formula  system  theory  remark  result
rutile TiO2 with 3 Ti replaced by Ta and 1 by Li in a supercell of 16 formula units  most stable configuration found, fully relaxed cell, monoclinic Cm, parent rutile axes with a ≤ b, monodomain, constant strain, T = 0 K  LDA  the same calculation in r2SCAN+rVV10 missed its lab check; the rutile cell can't hold a distortion that may lower it; functionals disagree on how polar it is; the cell is polar, so this may be a frozen ferroelectric's response; undoped rutile TiO2 comes out much too soft  smallest eigenvalue of the static dielectric tensor 115; middle principal value of the diagonalised static permittivity tensor 188; static dielectric constant κ along the highest-permittivity principal axis 600
perovskite BaZrO3:In,Nb (1 In_Zr + 1 Nb_Zr per 8 f.u.)  lowest-energy ordering found, zero-stress cell, space group P-1, pseudocubic lattice parameters a ≤ b ≤ c, single domain at 0 K under fixed strain  PBEsol  the same calculation in r2SCAN+rVV10 missed its lab check; its symmetry isn't settled  smallest eigenvalue of the static dielectric tensor 50.8; middle principal value of the diagonalised static permittivity tensor 77.5; static dielectric constant κ along the highest-permittivity principal axis 87.3
anatase TiO2 with 1 Y for Ti and 1 P for Ti in 16 formula units  lowest arrangement found, stress-free, space group Pm, the ideal anatase cell's axes a ≤ b, single domain at 0 K and fixed strain  r2SCAN+rVV10 with PBEsol's Born charges and ε∞  this method missed its lab check; the cell is polar, so this may be a frozen ferroelectric's response  smallest eigenvalue of the static dielectric tensor 23.0; middle principal value of the diagonalised static permittivity tensor 52.2; static dielectric constant κ along the highest-permittivity principal axis 90.3
PbTiO3 crystallized in a perovskite lattice  P1 film in (110) orientation, epitaxial strain η = 0%, pseudocubic axes chosen so that a ≤ b, one domain, lattice vectors held fixed, T = 0 K  LDA  the same calculation in r2SCAN+rVV10 missed its lab check; the cell is polar, so this may be a frozen ferroelectric's response  smallest eigenvalue of the static dielectric tensor 36.1; middle principal value of the diagonalised static permittivity tensor 208; static dielectric constant κ along the highest-permittivity principal axis 540
(111)-oriented BaTiO3/BaZrO3 perovskite superlattice  2/2 stacking of cation planes, stress-free, space group P1, pseudocubic axes a ≤ b ≤ c, single domain, 0 K, fixed strain  PBEsol  the same calculation in r2SCAN+rVV10 missed its lab check; a very soft mode makes the permittivity uncertain normal to the layers; functionals disagree on whether it's polar; the cell is polar, so this may be a frozen ferroelectric's response  smallest eigenvalue of the static dielectric tensor 107; middle principal value of the diagonalised static permittivity tensor 119; static dielectric constant κ along the highest-permittivity principal axis 790
rutile TiO2 with 1 Ti replaced by Mg and 2 by Sb in a supercell of 16 formula units  most stable configuration found, fully relaxed cell, monoclinic Cm, parent rutile axes with a ≤ b, monodomain, constant strain, T = 0 K  r2SCAN+rVV10 with PBEsol's Born charges and ε∞  this method missed its lab check; the rutile cell can't hold a distortion that may lower it; a very soft mode makes the permittivity uncertain along one axis; functionals disagree on whether it's polar; the cell is polar, so this may be a frozen ferroelectric's response; its symmetry isn't settled; undoped rutile TiO2 comes out much too soft  smallest eigenvalue of the static dielectric tensor 489; middle principal value of the diagonalised static permittivity tensor 700; lower bound on the highest principal static permittivity 1600
W-substituted SrHfO3 perovskite (1 W replacing Hf, 1 Sr vacancy, 8-f.u. cell)  lowest-energy configuration found, zero stress, space group P1, pseudocubic axes a ≤ b ≤ c, single-domain response at 0 K and constant strain  PBEsol  the same calculation in r2SCAN+rVV10 missed its lab check; the cell is polar, so this may be a frozen ferroelectric's response  smallest eigenvalue of the static dielectric tensor 31.9; middle principal value of the diagonalised static permittivity tensor 40.9; static dielectric constant κ along the highest-permittivity principal axis 44.3
KTaO3 crystallized in a perovskite lattice  (110) film at -2% biaxial strain, space group Cmmm, pseudocubic axes a ≤ b, single domain at 0 K and fixed strain  r2SCAN+rVV10 with PBEsol's Born charges and ε∞  this method missed its lab check; a very soft mode makes the permittivity uncertain normal to the film; functionals disagree on whether it's polar; the soft mode is very sensitive to the pseudopotentials  smallest eigenvalue of the static dielectric tensor 47.8; middle principal value of the diagonalised static permittivity tensor 229; static dielectric constant κ along the highest-permittivity principal axis 620